First-principles data

Task: estimate the r2SCAN meta-GGA result for Fe₃Ga₄Al₃ (Im3̄m).
Answer: E_form 0.0 eV/atom

Task: estimate the r2SCAN+rVV10 result for HfSnWSe6 (P1).
Answer: ρ 6.98 g/cc, decomposition energy (negative if stable) 38 meV/atom, crystal binding energy relative to isolated atoms 4.69 eV/atom and electronic DOS g(E_F) 0.03 per eV per atom